We ran LDA on MoPt3 (Pmmn) (+1.6% biaxial strain in the (100) plane) and found that its volume is 15.0 A^3/atom.
We ran HSE06 on B4Nb (P63/mmc, no. 194) and found that its volume is 8.7 A^3/atom.
We ran HSE06 on BaAg2Sn2 (I4/mmm) (-0.75% biaxial strain in the (100) plane) (remark: without LO-TO splitting) and found that its highest phonon wavenumber at q = 0 (without LO–TO splitting) is 164 cm^-1.
When AlBNP (Pmm2) is calculated with r2SCAN, the maximum distance from Al to its first-shell neighbors is 1.910 angstrom.